Relaxed structures from a DFT study of these cases:
- C on O's site with added H near the interface of amorphous SiO2 on amorphous InGaZnO4
- C on O's site near the interface of amorphous SiO2 on amorphous InGaZnO4

They can include metastable forms and reference structures, such as a clean host or a free molecule. Learned potentials proposed many of the starting structures, and made any amorphous part.

A periodic cell (CGa20HIn20O149Si35Zn20, charge +5), relaxed in r2SCAN:
246
Lattice="11 0 0 0 11 0 0 0 26.3236" pbc="T T T"
Si 9.43 10.083 0.113
O 4.75 10.196 0.125
O 7.777 10.027 0.292
O 6.774 1.827 0.429
Zn 8.826 2.071 0.404
Zn 0.487 5.74 0.442
O 10.017 0.548 0.537
O 1.666 7.36 0.465
O 2.026 2.354 0.643
O 4.651 3.618 0.638
Ga 6.297 0.08 0.746
O 2.014 10.239 0.702
O 9.573 5.995 0.874
In 5.445 5.725 0.988
O 6.576 7.503 1.113
O 10.149 9.012 1.11
In 8.607 7.62 1.547
In 0.922 0.793 1.555
Ga 1.101 8.638 1.786
O 9.123 3.217 1.946
Zn 2.941 3.64 1.882
O 1.1 4.681 2.077
O 6.105 10.78 2.529
O 4.193 5.498 2.634
Ga 10.714 3.618 2.724
Zn 4.589 9.498 2.68
O 2.79 8.572 2.811
Zn 7.834 2.422 3.047
O 0.179 7.407 2.954
O 0.648 10.228 3.08
O 0.508 2.025 3.195
O 6.032 2.795 3.249
O 3.558 0.086 3.385
O 8.204 8.559 3.378
O 6.805 5.468 3.599
O 3.41 3.119 3.718
Zn 0.983 5.834 3.709
Zn 3.666 7.066 3.717
Ga 5.174 4.353 3.77
Zn 7.565 10.323 3.785
O 8.566 0.978 4.093
In 5.131 1.166 4.092
Ga 2.236 10.046 4.053
Zn 6.816 7.331 4.239
O 5.152 8.288 4.284
O 10.36 4.489 4.382
In 10.04 8.233 4.419
In 10.629 0.725 4.615
In 8.299 4.8 4.901
O 2.396 6.204 4.987
Ga 2.62 2.266 5.127
O 6.381 10.915 5.333
O 1.685 0.684 5.384
O 8.521 6.866 5.379
O 10.082 9.921 5.517
O 4.868 4.786 5.57
O 2.412 9.108 5.631
O 7.248 3.259 5.792
O 4.276 1.863 5.972
O 0.108 7.167 6.046
Zn 5.271 9.337 5.97
Zn 10.809 3.685 6.215
In 7.861 1.263 6.287
O 9.99 1.91 6.309
O 1.847 3.588 6.346
Ga 3.174 5.022 6.284
Ga 1.855 7.56 6.433
Ga 5.694 3.639 6.842
Ga 9.588 6.626 6.872
O 9.341 4.822 7.118
O 6.3 8.065 7.11
In 2.13 10.528 7.197
O 3.12 6.529 7.436
Zn 9.997 9.958 7.388
O 4.318 10.158 7.52
Ga 4.602 0.981 7.68
O 6.183 1.946 7.731
O 8.182 10.623 7.709
O 3.978 3.985 7.882
Zn 5.313 6.691 8.025
O 6.442 4.973 8.093
Ga 7.5 8.964 8.111
O 0.306 0.068 8.194
O 9.16 7.895 8.198
O 1.53 8.673 8.226
O 2.809 1.28 8.29
Zn 10.297 1.719 8.313
Ga 2.382 3.079 8.34
Ga 8.111 4.245 8.602
O 8.529 2.438 8.696
O 0.565 3.234 8.815
O 0.446 6.248 9.197
In 2.374 7.111 9.394
Ga 6.907 1.639 9.515
O 4.472 7.678 9.581
O 5.123 0.715 9.676
Ga 9.784 6.987 9.716
Zn 4.877 4.161 9.786
Zn 0.863 9.98 9.761
Ga 10.942 4.544 9.906
O 9.154 5.199 9.856
O 7.078 9.063 9.896
In 4.972 9.661 9.853
O 3.114 3.134 10.187
O 6.591 3.353 10.334
O 2.659 10.179 10.528
In 3.094 1.182 10.648
O 3.679 5.537 10.659
O 10.414 10.771 10.758
O 7.608 0.777 11.044
In 8.554 9.869 11.19
O 9.832 7.895 11.256
Ga 4.242 7.094 11.486
O 9.71 2.787 11.608
O 0.725 4.951 11.556
O 2.284 7.754 11.565
Zn 2.566 4.223 11.681
C 6.463 6.244 11.665
Ga 10.659 1.199 11.918
O 7.406 5.746 12.018
O 4.883 8.827 11.989
O 1.428 1.765 12.125
In 7.644 2.611 12.098
O 3.954 0.527 12.452
In 0.475 7.003 12.476
In 2.88 9.608 12.647
Zn 10.597 4.035 12.834
O 5.734 2.579 13.036
O 7.761 9.262 13.107
O 4.217 6.43 13.323
O 9.939 0.11 13.357
Si 5.008 1.177 13.478
O 3.042 4.125 13.62
O 9.927 5.76 13.6
Ga 5.842 9.185 13.591
O 10.68 8.54 13.742
O 6.118 0.048 13.809
Zn 8.862 7.857 13.754
H 4.989 6.867 13.873
O 1.438 10.547 13.893
Zn 8.034 0.141 14.145
O 8.291 2.102 14.121
O 1.638 6.443 14.059
In 1.893 1.779 14.221
Si 2.982 5.684 14.179
Si 10.915 10.069 14.196
O 10.916 2.796 14.266
O 6.133 7.526 14.406
O 4.038 9.324 14.483
O 4.101 1.718 14.729
In 4.959 3.633 14.831
O 6.423 4.984 14.908
Si 9.508 2.633 15.086
Si 9.623 5.565 15.203
O 8.407 6.701 15.346
Si 6.751 6.446 15.46
O 9.046 4.113 15.556
O 3.643 5.567 15.662
O 10.379 10.175 15.724
Si 4.022 9.595 16.111
O 1.815 1.908 16.214
O 10.854 5.864 16.161
O 9.724 1.652 16.34
O 5.43 10.355 16.365
O 7.913 10.84 16.376
O 2.765 10.456 16.612
Si 9.515 0.099 16.736
O 4.148 8.225 16.949
O 4.389 3.672 17.029
O 6.362 6.778 16.97
Si 6.514 0.129 17.239
O 6.178 1.731 17.246
Si 3.463 5.05 17.214
Si 2.371 0.887 17.311
O 1.915 4.81 17.516
Si 0.442 5.529 17.63
Si 5.131 7.331 17.879
Si 4.918 2.432 18.022
O 3.707 1.4 18.11
O 4.217 6.022 18.236
O 0.621 6.974 18.305
O 9.831 10.755 18.253
O 1.252 0.692 18.444
O 10.439 4.559 18.433
O 6.588 10.584 18.747
O 5.808 8.088 19.135
Si 10.832 0.659 19.191
O 10.038 2.063 19.283
O 5.401 3.08 19.402
O 2.661 8.112 19.571
Si 10.283 3.588 19.727
Si 1.227 7.373 19.739
Si 5.94 9.568 19.846
O 4.415 9.946 20.231
O 3.158 3.967 20.341
O 0.236 8.389 20.501
O 0.08 0.014 20.631
O 0.659 3.543 20.552
O 1.453 6.028 20.592
Si 4.729 3.833 20.677
O 9.072 4.136 20.671
Si 3.388 8.848 20.827
O 5.3 5.339 20.856
Si 1.812 4.527 21.035
O 6.765 9.648 21.22
Si 0.647 9.7 21.373
O 2.248 9.654 21.639
O 4.122 7.679 21.707
O 4.955 2.973 22.02
Si 5.039 6.39 22.064
Si 8.815 3.945 22.255
O 7.524 3.034 22.536
O 6.499 6.921 22.475
O 1.964 4.534 22.637
Si 6.833 10.327 22.716
O 6.13 0.783 22.759
O 10.959 9.668 22.811
O 10.188 3.373 22.889
O 8.936 7.997 22.894
Si 6.114 2.371 22.976
O 8.425 10.576 22.974
O 8.566 5.362 23.084
O 4.371 5.517 23.287
Si 7.882 6.849 23.262
Si 9.493 9.446 23.387
Si 2.94 4.953 23.838
O 6.193 9.399 23.86
O 5.766 2.744 24.53
Si 10.604 3.326 24.45
O 2.329 6.238 24.635
O 0.764 2.218 24.684
O 3.003 3.608 24.779
O 7.61 6.889 24.877
O 2.945 8.964 25.015
O 9.725 9.522 24.979
O 3.011 0.806 25.118
O 10.919 4.782 25.124
O 9.142 3.026 25.158
Si 2.257 2.266 25.339
In 8.713 5.128 25.548
Si 2.817 7.436 25.608
In 6.097 8.345 25.552
Si 3.172 10.352 25.858
Si 5.934 3.126 26.091
O 4.364 7.089 26.052
O 6.866 4.47 26.291

A periodic cell (CGa20HIn20O149Si35Zn20, charge +5), relaxed in r2SCAN:
246
Lattice="11 0 0 0 11 0 0 0 26.3236" pbc="T T T"
Si 9.417 10.084 0.101
Zn 8.839 2.059 0.317
O 7.761 10.072 0.3
O 4.709 10.252 0.3
O 6.795 1.877 0.432
Zn 0.602 5.747 0.406
O 10.016 0.551 0.502
O 1.723 7.395 0.549
O 2.029 2.41 0.675
O 4.709 3.652 0.686
O 1.972 10.291 0.747
Ga 6.298 0.138 0.768
O 9.704 5.964 0.93
In 5.558 5.77 1.061
O 6.807 7.456 1.139
O 10.188 9.04 1.082
In 0.886 0.864 1.575
O 9.209 3.233 1.827
In 8.832 7.569 1.764
Ga 1.038 8.69 1.832
Zn 2.982 3.708 1.903
O 1.171 4.763 2.111
Zn 4.555 9.601 2.626
O 6.113 10.913 2.566
Ga 10.747 3.702 2.678
O 4.248 5.542 2.668
O 2.73 8.636 2.837
Zn 7.918 2.587 2.976
O 10.998 7.537 3.058
O 0.61 10.338 3.123
O 0.516 2.112 3.229
O 3.554 0.144 3.418
O 8.235 8.692 3.416
O 6.22 2.903 3.61
O 6.852 5.552 3.634
O 3.525 3.091 3.703
Zn 0.888 5.964 3.733
Zn 3.668 7.136 3.684
Ga 5.248 4.463 3.837
Zn 7.602 10.445 3.766
O 8.575 1.129 4.097
In 5.119 1.251 4.079
Ga 2.212 10.11 4.051
O 10.331 4.565 4.316
Zn 6.838 7.459 4.282
O 5.144 8.383 4.252
In 10.628 0.776 4.639
In 9.903 8.262 4.72
O 2.401 6.264 4.937
In 8.359 5.056 5.037
Ga 2.629 2.333 5.115
O 6.409 0.011 5.355
O 1.674 0.783 5.428
O 8.363 7.046 5.527
O 4.859 4.833 5.636
O 2.338 9.216 5.627
O 9.917 10.086 5.65
Zn 5.3 9.411 5.945
O 4.305 1.987 6.026
Zn 10.828 3.714 6.105
O 0.162 7.166 6.065
In 7.862 1.371 6.206
O 7.409 3.555 6.239
O 1.812 3.637 6.276
Ga 3.11 5.084 6.258
O 9.954 1.961 6.374
Ga 1.912 7.636 6.406
Ga 5.556 3.593 6.886
O 9.513 4.927 7.023
O 6.21 8.207 7.24
In 2.03 10.602 7.234
O 3.217 6.612 7.372
O 4.217 10.191 7.438
Ga 10.163 6.635 7.517
Zn 9.994 9.96 7.547
Ga 4.601 0.985 7.692
O 6.188 1.936 7.737
O 3.802 4.042 7.884
Zn 5.271 6.664 7.866
O 7.963 10.705 8.049
Ga 8.098 4.191 8.133
O 9.351 8.186 8.108
O 1.59 8.675 8.162
Ga 7.617 8.822 8.176
O 0.284 0.09 8.345
O 2.829 1.319 8.344
O 6.252 4.864 8.291
Zn 10.283 1.755 8.382
Ga 2.287 3.082 8.397
O 0.545 6.11 8.707
O 8.473 2.477 8.834
O 0.509 3.244 8.878
Ga 7.187 1.036 9.223
In 2.289 7.09 9.384
O 9.018 5.368 9.476
O 5.277 0.52 9.584
O 4.549 7.538 9.56
In 4.673 9.561 9.598
Zn 4.583 4.448 9.666
Ga 10.803 4.752 9.696
Zn 0.878 9.68 9.874
O 7.398 8.411 10.011
O 3.17 3.135 10.265
O 2.771 10.148 10.386
Ga 8.213 6.741 10.53
In 3.083 1.147 10.697
O 3.246 5.712 10.692
O 10.433 10.496 10.848
O 7.616 0.572 10.985
O 5.772 5.273 11.16
O 1.511 8.111 11.187
In 8.588 9.688 11.333
O 0.515 4.941 11.396
C 7.052 5.348 11.368
Ga 4.584 6.829 11.378
O 9.683 2.456 11.626
Zn 2.345 4.204 11.662
O 9.36 7.559 11.688
O 7.685 4.411 11.877
Ga 10.685 0.952 11.957
O 4.8 8.603 11.989
O 1.425 1.632 12.108
In 7.69 2.271 12.232
O 3.881 0.311 12.443
In 0.303 6.923 12.434
In 2.778 9.302 12.614
Zn 10.516 3.823 12.692
O 5.66 2.429 12.837
O 4.47 6.201 13.237
O 7.667 9.254 13.209
Si 4.923 1.065 13.406
O 9.892 10.925 13.409
O 2.864 4.263 13.572
O 10.164 5.497 13.639
O 2.019 6.945 13.648
Ga 5.766 9.093 13.59
Zn 8.739 7.734 13.691
H 5.233 6.705 13.786
O 6.042 10.99 13.818
O 10.587 8.362 13.88
O 1.391 10.359 13.87
Si 3.06 5.835 14.053
In 1.813 1.563 14.227
O 10.876 2.597 14.204
O 8.243 1.927 14.255
Si 10.871 9.891 14.259
Zn 7.957 10.97 14.32
O 6.226 7.399 14.369
O 4.047 9.213 14.506
O 4.007 1.742 14.588
In 4.858 3.648 14.608
O 6.398 4.851 14.995
Si 9.526 2.49 15.121
Si 9.726 5.413 15.196
O 8.468 6.51 15.255
Si 6.812 6.32 15.457
O 9.123 3.983 15.59
O 3.553 5.679 15.598
O 10.412 10.08 15.805
O 10.949 5.788 16.146
Si 4.061 9.539 16.124
O 1.768 1.798 16.207
O 9.774 1.552 16.4
O 5.445 10.351 16.363
O 7.933 10.77 16.447
O 2.795 10.393 16.609
Si 9.548 0.009 16.807
O 4.37 3.661 16.877
O 6.483 6.777 16.953
O 4.235 8.197 16.99
Si 3.502 5.066 17.127
O 6.192 1.714 17.25
Si 6.514 0.113 17.273
Si 2.379 0.819 17.311
O 1.983 4.817 17.55
Si 0.495 5.493 17.642
Si 4.905 2.463 17.932
Si 5.239 7.286 17.876
O 3.712 1.409 18.052
O 4.33 5.961 18.169
O 0.596 6.946 18.32
O 9.858 10.684 18.33
O 10.503 4.505 18.431
O 1.301 0.588 18.475
O 6.582 10.563 18.778
Si 10.88 0.609 19.226
O 5.883 8.039 19.155
O 10.112 2.024 19.275
O 5.332 3.155 19.31
O 2.644 8.038 19.584
Si 10.342 3.546 19.731
Si 1.185 7.355 19.759
Si 5.944 9.528 19.864
O 4.399 9.88 20.185
O 3.171 4.06 20.429
O 0.22 8.415 20.496
O 0.701 3.518 20.589
O 9.103 4.078 20.642
O 0.126 0.029 20.693
Si 4.75 3.862 20.653
O 1.353 6.029 20.652
Si 3.386 8.792 20.818
O 5.379 5.343 20.861
Si 1.797 4.554 21.105
O 6.715 9.635 21.268
Si 0.668 9.689 21.404
O 4.138 7.645 21.705
O 2.268 9.603 21.654
O 5.02 2.958 21.962
Si 5.073 6.377 22.074
Si 8.852 3.924 22.23
O 7.575 3.003 22.542
O 6.508 6.938 22.522
O 1.941 4.595 22.714
O 6.138 0.785 22.815
O 8.952 7.998 22.839
O 10.983 9.652 22.847
Si 6.838 10.328 22.753
O 10.236 3.377 22.869
O 8.442 10.576 22.94
Si 6.146 2.381 22.97
O 8.603 5.358 23.003
Si 7.932 6.827 23.229
O 4.393 5.496 23.283
Si 9.495 9.437 23.369
Si 2.972 4.972 23.885
O 6.239 9.426 23.947
Si 10.646 3.364 24.43
O 5.788 2.8 24.52
O 0.79 2.246 24.702
O 3.043 3.614 24.807
O 2.443 6.245 24.762
O 7.72 6.865 24.853
O 9.655 9.487 24.971
O 9.174 3.086 25.128
O 10.972 4.82 25.102
O 2.984 8.994 25.102
O 3.031 0.831 25.176
Si 2.275 2.29 25.374
In 8.782 5.162 25.609
In 6.307 8.338 25.622
Si 2.909 7.474 25.717
Si 3.168 10.387 25.942
Si 5.96 3.177 26.082
O 4.468 7.174 26.171
O 6.91 4.504 26.296

A periodic cell (CGa20HIn20O149Si35Zn20, charge +7), relaxed in r2SCAN:
246
Lattice="11 0 0 0 11 0 0 0 26.3236" pbc="T T T"
Si 9.381 9.961 0.128
O 4.682 10.159 0.126
Zn 8.829 1.982 0.258
O 7.726 9.953 0.283
O 6.766 1.794 0.359
Zn 0.485 5.688 0.411
O 9.963 0.446 0.506
O 1.596 7.341 0.5
Ga 6.248 0.051 0.614
O 1.968 2.322 0.62
O 4.651 3.555 0.609
O 1.997 10.214 0.749
In 5.365 5.695 0.877
O 9.572 5.946 0.935
O 6.495 7.481 1.157
O 10.06 8.944 1.213
In 0.839 0.757 1.492
In 8.527 7.489 1.688
O 9.238 3.146 1.798
Ga 1.002 8.577 1.825
Zn 2.996 3.535 1.853
O 1.2 4.655 2.063
O 6.053 10.788 2.423
Ga 10.814 3.539 2.617
O 4.27 5.367 2.647
Zn 4.735 9.276 2.638
O 2.82 8.465 2.763
Zn 8.014 2.325 2.931
O 0.148 7.437 3.142
O 0.733 10.21 3.113
O 0.529 1.945 3.174
O 6.274 2.838 3.359
O 8.186 8.455 3.53
O 3.5 2.666 3.582
Zn 7.59 10.273 3.555
Ga 5.473 4.453 3.716
O 7.004 5.539 3.671
Zn 0.967 5.799 3.69
Zn 3.665 6.938 3.683
O 8.748 0.831 3.915
In 5.134 1.219 3.904
Ga 2.306 9.817 4.022
O 3.942 10.562 4.076
O 10.472 4.396 4.287
O 5.176 8.082 4.266
In 10.773 0.555 4.62
Zn 6.876 7.326 4.665
In 9.96 8.155 4.669
In 8.483 4.762 4.858
O 2.382 6.177 5.02
O 6.485 10.991 5.14
Ga 2.719 2.241 5.173
O 1.722 0.747 5.478
O 4.889 4.688 5.486
O 1.933 9.086 5.644
Zn 5.169 9.593 5.566
O 8.494 6.74 5.7
O 9.887 9.908 5.775
O 7.401 3.118 5.949
In 8.098 0.937 6.035
O 4.417 1.893 6.046
Zn 10.972 3.501 6.072
O 0.012 7.036 6.215
O 10.061 1.776 6.325
O 1.939 3.583 6.328
Ga 3.266 5.122 6.329
Ga 1.759 7.49 6.472
Ga 5.512 3.391 6.685
O 9.465 4.554 6.87
O 6.351 8.362 6.961
Ga 9.647 6.39 7.234
O 4.163 10.133 7.209
In 2.08 10.549 7.213
O 3.18 6.7 7.446
H 6.705 5.688 7.488
Zn 10.446 9.323 7.563
Ga 8.07 3.626 7.677
Ga 4.662 0.887 7.763
Zn 4.665 8.087 7.765
O 3.923 4.083 7.857
O 6.62 4.834 7.942
O 7.93 10.943 7.937
O 6.102 2.2 8.002
O 1.324 8.472 8.187
Ga 7.432 9.154 8.194
O 9.012 8.012 8.285
O 0.347 10.857 8.343
O 2.879 1.286 8.39
Zn 10.355 1.5 8.354
Ga 2.358 3.075 8.351
O 8.669 2.456 8.907
O 0.549 3.131 8.855
O 10.257 5.849 9.024
Ga 7.175 1.149 9.238
O 5.346 0.466 9.464
Zn 4.672 4.423 9.639
In 2.436 7.365 9.575
O 4.394 8.081 9.648
Ga 9.175 7.056 9.936
Ga 10.601 4.231 10.011
O 7.126 9.235 10.02
Zn 0.86 9.94 10.141
O 3.139 3.248 10.213
O 8.243 5.443 10.491
O 3.533 5.836 10.624
In 5.074 9.802 10.568
O 10.35 0.031 10.722
In 3.025 1.263 10.733
O 6.376 4.3 10.782
C 7.002 5.429 10.807
O 2.724 10.244 10.785
O 7.593 0.952 11.046
O 6.455 6.527 11.137
O 1.367 8.221 11.183
O 0.565 5.186 11.294
O 9.481 8.021 11.382
In 8.593 10.027 11.362
O 9.854 3.054 11.486
Zn 2.407 4.442 11.542
Ga 4.71 6.795 11.722
Ga 10.691 1.344 11.974
In 7.798 2.739 12.05
O 4.456 0.597 12.102
O 1.469 1.834 12.142
O 4.756 8.592 12.31
In 0.158 7.13 12.462
In 2.668 9.226 12.828
O 5.936 2.773 12.985
Zn 0.077 4.174 12.981
O 4.339 5.755 13.239
O 7.588 9.652 13.186
O 9.896 0.185 13.299
Si 5.085 1.406 13.336
O 2.088 4.517 13.489
O 10.094 5.745 13.647
O 2.096 7.211 13.589
O 10.439 8.613 13.819
Ga 5.727 9.339 13.88
O 1.364 10.528 13.881
Si 2.872 5.86 14.012
O 5.93 0.284 14.129
O 8.321 2.215 14.07
Zn 8.535 8.205 14.06
O 3.942 2.191 14.231
O 10.889 2.675 14.162
Si 10.811 10.141 14.2
Zn 7.877 0.333 14.287
In 1.851 1.758 14.267
In 5.044 4.002 14.603
O 6.527 7.814 14.574
O 3.958 9.426 14.625
O 6.602 5.142 15.003
Si 9.525 2.69 15.073
Si 9.753 5.641 15.245
O 3.398 5.598 15.542
O 8.579 6.764 15.513
O 9.186 4.178 15.561
Si 6.894 6.59 15.588
O 10.327 10.289 15.73
O 0.077 5.88 16.105
O 1.819 1.937 16.234
O 9.668 1.727 16.344
Si 3.958 9.643 16.271
O 7.877 10.893 16.441
O 5.387 10.356 16.523
Si 9.48 0.182 16.779
O 4.425 3.736 16.838
O 2.716 10.515 16.768
O 4.085 8.228 17.011
Si 3.44 5.062 17.114
O 6.399 6.899 17.064
Si 6.49 0.17 17.343
O 6.181 1.768 17.278
Si 2.348 0.986 17.406
O 1.946 4.75 17.58
Si 0.513 5.539 17.641
Si 4.925 2.565 17.947
Si 5.104 7.36 17.934
O 3.701 1.552 18.116
O 4.22 6.004 18.148
O 0.697 6.983 18.312
O 9.846 10.831 18.276
O 10.414 4.621 18.377
O 1.236 0.859 18.546
O 6.598 10.621 18.845
Si 10.795 0.758 19.25
O 5.732 8.123 19.21
O 9.961 2.141 19.303
O 5.368 3.296 19.297
O 2.682 8.149 19.626
Si 10.242 3.676 19.695
Si 1.236 7.424 19.764
Si 5.921 9.596 19.926
O 4.407 10.011 20.322
O 3.127 4.047 20.374
O 0.629 3.622 20.497
O 0.222 8.471 20.454
Si 4.708 3.939 20.636
O 9.051 4.254 20.646
O 0.015 0.09 20.683
O 1.418 6.107 20.672
O 5.253 5.45 20.873
Si 3.362 8.915 20.893
Si 1.768 4.584 21.049
O 6.761 9.625 21.297
Si 0.599 9.756 21.38
O 2.198 9.728 21.66
O 4.07 7.755 21.811
O 4.985 3.016 21.931
Si 4.968 6.444 22.119
Si 8.798 3.979 22.216
O 7.54 3.022 22.471
O 6.415 6.948 22.607
O 6.116 0.805 22.735
O 1.878 4.525 22.66
O 10.184 3.41 22.832
O 10.906 9.664 22.817
Si 6.799 10.341 22.773
Si 6.115 2.396 22.901
O 8.884 7.981 22.889
O 8.512 5.352 23.107
O 8.382 10.558 23.114
O 4.287 5.524 23.303
Si 7.845 6.837 23.295
Si 9.463 9.405 23.423
Si 2.869 4.933 23.845
O 6.095 9.484 23.942
Si 10.568 3.317 24.393
O 5.763 2.784 24.463
O 0.709 2.195 24.658
O 2.254 6.187 24.701
O 2.961 3.576 24.774
O 7.62 6.883 24.927
O 2.843 8.939 25.02
O 9.732 9.365 25.022
O 2.947 0.769 25.11
O 9.09 3.016 25.073
O 10.875 4.752 25.128
Si 2.201 2.235 25.31
In 6.095 8.31 25.547
In 8.712 5.111 25.568
Si 2.739 7.421 25.622
Si 3.11 10.321 25.854
Si 5.934 3.104 26.027
O 4.3 7.098 26.054
O 6.848 4.453 26.288

A periodic cell (CGa20HIn20O149Si35Zn20, charge +7), relaxed in r2SCAN:
246
Lattice="11 0 0 0 11 0 0 0 26.3236" pbc="T T T"
O 6.739 4.374 0.122
Si 9.426 9.99 0.129
Zn 8.776 1.847 0.189
O 4.471 10.216 0.23
O 6.687 1.703 0.4
Zn 0.421 5.7 0.435
O 10.04 0.454 0.485
O 1.604 7.285 0.526
O 7.813 9.966 0.47
O 1.838 2.278 0.609
Ga 6.209 10.898 0.58
O 4.543 3.482 0.693
O 1.838 10.148 0.714
O 6.516 7.361 0.845
In 5.274 5.671 0.994
O 9.546 5.947 1.111
O 10.123 8.907 1.127
In 8.457 7.611 1.5
In 0.849 0.738 1.63
O 9.095 3.141 1.672
Zn 2.82 3.53 1.817
Ga 0.954 8.566 1.827
O 1.044 4.614 2.063
Zn 4.178 9.688 2.215
O 5.893 10.743 2.405
Ga 10.601 3.562 2.623
Zn 7.75 2.39 2.744
O 4.056 5.509 2.651
O 2.673 8.569 2.82
O 0.091 7.444 3.134
O 0.415 2.019 3.242
O 0.496 10.21 3.167
O 3.309 0.136 3.305
O 8.014 8.473 3.351
O 6.106 2.81 3.51
O 3.427 2.974 3.626
O 6.675 5.471 3.61
Zn 0.882 5.792 3.631
Zn 7.405 10.287 3.569
Ga 5.051 4.348 3.735
Zn 3.572 7.102 3.787
O 8.5 0.957 3.864
In 4.983 1.128 3.924
Ga 2.122 9.993 4.087
O 10.18 4.428 4.256
Zn 6.678 7.315 4.371
O 5.018 8.185 4.469
In 9.781 8.211 4.496
In 10.534 0.626 4.621
In 8.184 4.806 4.826
Ga 2.483 2.24 5.031
O 2.18 6.246 5.016
O 6.291 10.935 5.18
O 1.592 0.663 5.392
O 4.651 4.772 5.522
O 8.373 6.835 5.532
O 9.555 9.972 5.583
O 2.102 9.076 5.665
Zn 5.194 9.378 5.949
In 7.845 1.123 5.959
O 4.215 1.845 5.974
O 7.091 3.274 6.135
O 1.662 3.549 6.136
Zn 10.706 3.561 6.053
O 9.82 1.846 6.322
Ga 2.924 5.034 6.28
O 10.829 7.473 6.341
Ga 1.671 7.522 6.504
Ga 5.199 3.345 6.583
O 9.189 4.699 6.847
Ga 9.442 6.526 7.127
O 6.379 8.397 7.235
Zn 10.373 9.329 7.234
In 2.068 10.534 7.216
O 4.156 10.266 7.294
O 2.619 6.374 7.58
O 3.663 3.978 7.731
Ga 4.493 0.957 7.85
Ga 7.748 3.969 7.818
O 7.678 0.216 7.926
O 0.148 10.861 8.017
O 5.713 2.394 8.193
O 8.989 8.132 8.238
Ga 7.532 9.392 8.181
Zn 5.847 6.93 8.283
O 2.692 1.256 8.427
Zn 10.134 1.539 8.394
O 6.392 5.112 8.441
O 1.481 8.651 8.357
Ga 2.221 3.048 8.466
O 0.417 3.187 8.832
O 8.413 2.711 8.936
O 10.085 5.908 8.976
Ga 7 1.423 9.27
Zn 4.757 4.326 9.364
In 2.659 7.332 9.481
O 4.714 7.846 9.627
O 5.13 0.55 9.671
Zn 0.699 10.061 9.8
Ga 9.4 7.341 9.897
Ga 10.599 4.386 9.986
O 7.361 9.401 10.035
O 3.213 3.172 10.178
O 10.267 0.561 10.287
In 5.29 9.668 10.351
O 3.873 5.662 10.524
In 3.106 1.183 10.743
O 10.185 8.777 10.756
O 2.313 10.291 10.86
O 7.448 1.185 11.063
O 0.75 5.205 11.189
O 8.751 6.144 11.205
O 6.685 6.879 11.279
In 8.661 10.477 11.303
C 7.488 5.9 11.385
O 9.94 3.211 11.483
Zn 2.622 4.477 11.476
O 2.209 7.726 11.493
O 7.064 4.737 11.638
Ga 4.823 6.848 11.598
Ga 10.892 1.539 11.696
H 10.394 8.668 11.729
O 1.59 2.016 12.171
In 7.894 2.887 12.16
O 4.936 8.724 12.209
O 4.172 0.51 12.404
In 0.806 6.844 12.717
In 2.893 9.358 12.807
O 10.173 0.197 12.863
Zn 0.248 4.097 12.879
O 5.933 2.713 13.003
O 7.813 9.747 13.146
O 4.532 6.003 13.263
O 10.596 8.614 13.302
Si 5.05 1.387 13.433
O 2.205 4.888 13.383
O 10.317 5.701 13.641
Ga 5.9 9.333 13.776
Si 10.91 10.137 13.874
O 1.473 10.523 13.94
O 8.507 2.119 14.049
O 5.999 0.268 14.116
Si 3.132 6.05 14.112
O 2.304 7.426 14.116
Zn 8.749 8.312 14.128
O 0.077 2.73 14.217
In 1.944 1.681 14.323
Zn 7.88 0.341 14.393
O 4.005 2.24 14.394
In 5.193 4.038 14.581
O 6.793 7.903 14.589
O 4.192 9.379 14.632
O 6.761 5.189 14.951
Si 9.692 2.648 15.058
Si 9.921 5.561 15.217
O 10.065 10.137 15.284
O 9.264 4.124 15.528
O 8.799 6.75 15.47
O 3.679 5.473 15.555
Si 7.102 6.616 15.557
O 0.25 5.716 16.084
O 9.864 1.577 16.236
O 1.863 1.781 16.315
Si 4.162 9.58 16.266
O 7.983 10.848 16.539
Si 9.617 0.031 16.613
O 5.526 10.377 16.602
O 2.886 10.411 16.747
O 4.639 3.675 16.91
O 4.308 8.17 17.021
O 6.633 6.898 17.052
Si 3.668 4.998 17.155
Si 2.534 0.856 17.435
Si 6.623 0.129 17.478
O 6.397 1.738 17.458
O 2.159 4.733 17.594
Si 0.66 5.387 17.625
Si 5.33 7.304 17.94
Si 5.087 2.52 18.031
O 10.271 10.548 17.964
O 3.888 1.469 18.099
O 4.46 5.947 18.17
O 10.617 4.37 18.306
O 0.666 6.835 18.315
O 1.541 0.642 18.676
O 10.147 1.867 19.038
O 6.688 10.541 18.972
Si 0.004 0.505 19.1
O 5.899 8.028 19.265
O 5.418 3.264 19.409
Si 10.366 3.371 19.572
O 2.637 7.909 19.674
Si 1.165 7.234 19.792
Si 5.929 9.505 19.99
O 4.36 9.845 20.212
O 9.066 3.814 20.429
O 3.165 4.101 20.417
O 0.692 3.336 20.49
O 0.17 8.283 20.495
O 10.961 10.873 20.562
Si 4.733 3.928 20.721
O 1.23 5.892 20.673
Si 3.322 8.782 20.859
O 5.359 5.413 21.017
Si 1.724 4.416 21.065
Si 0.558 9.605 21.356
O 6.6 9.552 21.454
O 2.161 9.611 21.611
O 4.061 7.7 21.849
O 4.916 2.989 22.018
Si 8.734 3.916 22.004
Si 4.921 6.389 22.228
O 8.389 5.46 22.361
O 7.483 3.018 22.476
O 1.804 4.379 22.676
O 6.057 0.802 22.818
O 10.086 3.53 22.811
O 10.867 9.601 22.797
O 8.748 8.031 22.863
Si 6.769 10.36 22.87
Si 6.075 2.398 22.974
O 6.263 6.963 22.991
O 8.373 10.607 23.042
Si 7.901 6.716 23.186
O 4.17 5.452 23.335
Si 9.405 9.42 23.393
Si 2.751 4.862 23.87
O 6.199 9.616 24.207
Si 10.443 3.329 24.365
O 5.724 2.79 24.532
O 0.589 2.204 24.593
O 2.112 6.153 24.654
O 2.858 3.537 24.832
O 7.871 6.55 24.816
O 8.972 2.956 25.03
O 2.78 8.882 25.004
O 9.639 9.406 24.991
O 2.767 0.717 25.065
O 10.749 4.708 25.201
In 6.067 7.868 25.172
Si 2.053 2.191 25.3
Si 2.673 7.353 25.591
Si 2.957 10.287 25.828
In 8.663 4.913 25.903
O 4.24 6.955 25.94
Si 5.833 3.035 26.122
